With HSE, we obtain for Fe-site Ag in D019 Fe3Ga (x_Ag = 16.7%) a DOS near EF (about ±0.4 eV) of 0.336 states/eV per atom, a spin polarisation near the Fermi level of -29.84 %, a total magnetization of the cell of 13.73 μ_B and a maximum spin magnetic moment on a single atom of 2.998 μ_B.
Calculations on trigonal Ta2NbB6 in P-31m with HISS yield a DOS near EF (about ±0.4 eV) of 0.257 states/eV per atom.
With r²SCAN, we obtain for W substituting for Al in A15 Mo3Al in Pm-3n (1 in 8) a DOS near EF (about ±0.4 eV) of 0.499 states/eV per atom.
Calculations on a neutral Ta-site vacancy in L10 TaIr (32 atoms/cell) with HSE yield a DOS near EF (about ±0.4 eV) of 0.564 states/eV per atom.
With GGA-PBEsol, we obtain for Re substituting for W (next to 1 V and 7 W) in V2W7 in P-3m1 (1 in 28) a DOS near EF (about ±0.4 eV) of 0.435 states/eV per atom.
With rVV10, we obtain for Te-site I in tetragonal Nb2Te in P4/nmm (1/8 substitution) a DOS near EF (about ±0.4 eV) of 0.739 states/eV per atom.
Calculations on a neutral N interstitial in monoclinic YSc5S6 in C2/m (36 atoms/cell) with r2SCAN+rVV10 yield a DOS near EF (about ±0.4 eV) of 0.457 states/eV per atom.
With r2SCAN+D3(BJ)-ATM, we obtain for AuAg5In2 in Pbam a DOS near EF (about ±0.4 eV) of 0.273 states/eV per atom.
With GGA-PBEsol, we obtain for Al-site Ga in tetragonal Ta2Co2Al in P4/mbm (1/6 substitution) a DOS near EF (about ±0.4 eV) of 0.601 states/eV per atom.
With HSE, we obtain for neutral Pd on the Ag site in rhombohedral PtPdAgB in R3m (28 atoms/cell) a DOS near EF (about ±0.4 eV) of 0.216 states/eV per atom.
Calculations on a neutral Pt-site vacancy (10-fold site) in monoclinic Pt3Ni5GeSi3 in Pm (24 atoms/cell) with r2SCAN+SOC yield a DOS near EF (about ±0.4 eV) of 0.259 states/eV per atom.
Calculations on Ir-site Ru (11-fold site) in rhombohedral Mg2Ta2Ir3 in R-3m (1/12 substitution) with r²SCAN yield a DOS near EF (about ±0.4 eV) of 0.353 states/eV per atom.
Calculations on a neutral H interstitial in monoclinic La4RhO7 in C2/m (36 atoms/cell) with r2SCAN+D3(BJ)-ATM yield a DOS near EF (about ±0.4 eV) of 0.177 states/eV per atom.
Calculations on Au-site Pd (next to 2 Au and 8 Cu) in tetragonal Au5Cu4Al in P4/mmm (1/20 substitution) with WC yield a DOS near EF (about ±0.4 eV) of 0.281 states/eV per atom.
With r2SCAN+rVV10, we obtain for Cr3Si-type Nb3Si a DOS near EF (about ±0.4 eV) of 1.023 states/eV per atom.
With LDA, we obtain for a neutral Y-site vacancy in cubic YAg5 in F-43m (24 atoms/cell) a DOS near EF (about ±0.4 eV) of 0.469 states/eV per atom.
Calculations on Mg2Rh5B4 in Fmmm with AM05 yield a DOS near EF (about ±0.4 eV) of 0.314 states/eV per atom.
With HSE, we obtain for a neutral Ar interstitial in Ti3N in P6322 (24-atom cell) (remark: doubtful: the average over energy may be far from the value at the Fermi level itself, and can even change the other way) a DOS near EF (about ±0.4 eV) of 0.407 states/eV per atom.
With r2SCAN+SOC, we obtain for Pd-site Ti in A15 V3Pd (1/8 substitution) a DOS near EF (about ±0.4 eV) of 1.143 states/eV per atom.
Calculations on Sb substituting for Sn (5-fold site) in Ba2Pd4AuSn3 in C222 (1 in 9) with GGA-PBEsol yield a DOS near EF (about ±0.4 eV) of 0.530 states/eV per atom.
With vdW-DF3-opt2, we obtain for a neutral Ru self-interstitial in orthorhombic BaRu2Ge2 in Fddd (30 atoms/cell) a DOS near EF (about ±0.4 eV) of 0.487 states/eV per atom.
Calculations on monoclinic La3Ag5Zn6 in C2/m with HSE yield a DOS near EF (about ±0.4 eV) of 0.474 states/eV per atom.
Calculations on orthorhombic HfGaAlTl in F222 with BEEF-vdW yield a DOS near EF (about ±0.4 eV) of 0.303 states/eV per atom and a mixing enthalpy with respect to I4/mmm HfGaAl2 and I4/mmm HfGaTl2 of 48.42 meV per atom.
With GGA-PBEsol, we obtain for In substituting for Sn in UPt2Sn in P63/mmc (1 in 8) a DOS near EF (about ±0.4 eV) of 1.650 states/eV per atom, a spin polarisation near the Fermi level of 40.49 %, a total magnetization of the cell of 10.84 μ_B and a maximum spin magnetic moment on a single atom of 1.165 μ_B.
With r2SCAN+rVV10, we obtain for neutral Sr on the Pt site (12-fold site) in monoclinic SrPt3P in Pm (30 atoms/cell) a DOS near EF (about ±0.4 eV) of 0.410 states/eV per atom.
With GGA-PBEsol, we obtain for a neutral C-site vacancy (site 2 of 2) in monoclinic TaV5C6 in C2/m (36 atoms/cell) a DOS near EF (about ±0.4 eV) of 0.538 states/eV per atom.
Calculations on Ni-site Cu (site 2 of 3) in monoclinic PtNi3Ge4 in Pm (x_Cu = 16.7%) with HSE yield a DOS near EF (about ±0.4 eV) of 0.243 states/eV per atom.
With GGA-PBEsol, we obtain for tetragonal CaLaIr4As4 in P4/mmm a DOS near EF (about ±0.4 eV) of 0.494 states/eV per atom.
Calculations on a neutral La-site vacancy (site 2 of 3) in monoclinic La5Ti2O12 in C2/m (38 atoms/cell) with AM05 yield a DOS near EF (about ±0.4 eV) of 0.911 states/eV per atom.
With GFN1-xTB (tight binding), we obtain for a neutral Ge-site vacancy (site 4 of 10) in monoclinic Ge10SiC in Cm (36 atoms/cell) a DOS near EF (about ±0.4 eV) of 0.298 states/eV per atom.
Calculations on a neutral Ge vacancy in Cu9Zn2Ge in P4/mmm (48-atom cell) with GGA-PBEsol yield a DOS near EF (about ±0.4 eV) of 0.304 states/eV per atom.
With r²SCAN, we obtain for neutral Ta on the W site (site 2 of 6) in orthorhombic TaNbW14 in Cmmm (32 atoms/cell) a DOS near EF (about ±0.4 eV) of 0.366 states/eV per atom.